## amorphous oxide of Ga and Zn in the atomic ratio 5:1, Ga atom (bonded to 5 O; 3.23 Å from the defect) at interstitial H (charge -1; as H on metal; nearest metals Ga at 1.7 Å, Zn at 1.7 Å, Ga at 3.0 Å, Ga at 3.1 Å and Ga at 3.2 Å)
LAK on r2SCAN geometries results
remark: such values missed their lab check; a learned potential made the glass; usually not the lowest form at this charge; includes a lasting rearrangement of the glass
quadrupole coupling C_Q of ⁷¹Ga: -12.5 MHz

## amorphous oxide of In and Ga in the atomic ratio 1:5, Ga atom (bonded to 5 O at 1.88 to 2.05 Å), defect-free, quenched sample 8
r²SCAN results
remark: such values missed their lab check; a learned potential made the glass; the sign means little, as η is near 1
quadrupole coupling C_Q of ⁷¹Ga: 7.5 MHz
field-gradient asymmetry η: 0.92